Calculated properties

bare W(110) versus amorphous Ta2O5 with 4.7 OH per nm², initial uptake of tetrakis(dimethylamido)hafnium after the inhibitor acetylacetone (enol) (100 Pa; a layer with a one-molecule gap in each cell wherever it stays), precursor at 10 Pa | transition-state theory on optB88-vdW//r²SCAN+rVV10 (no better than guessing on published processes) (remark: r2SCAN+rVV10 missed its lab check on sticking probabilities; first steps on ideal surfaces, not a film's selectivity; one patch of a glass that a learned potential made; the slab has a lower form; this approach missed its lab check on selectivity; uptake on W(110) is rough) | log10 of the uptake rate on W(110) over that on Ta2O5 (150 °C): -3.6